Computed values

Ni3In (space group P63/mmc), -0.8% uniaxial strain along [1-100] / PET-OMat-S (machine-learned potential) / ΔE vs. the undeformed cell: 0.363 meV/atom / stress along the uniaxial loading direction (positive for tension): -1.109 GPa
AuIrHf₄ (space group P4/mmm, #123) / GGA-PBEsol / volume per atom: 19.1 Å³/atom